Computed values

Crystal  Case  Functional  Remark  mag. moment on the OH (atomic spheres, 62.64 fs) [Bohr magnetons]  mag. moment on the OH (atomic spheres, 79.29 fs) [Bohr magnetons]
bare amorphous HfO₂ plus 0.8 HBr/nm²  recoil ejection of OH from the surface, kick along the outward normal to the group OH as a whole, which has 2 O-Hf bonds to the surface and whose O lies 1.17 Å below the highest atom, 1.19 nm² cell at 0 K, one trajectory after a recoil of 8.44 eV  r²SCAN molecular dynamics  a learned potential made the glass  0.49  0.50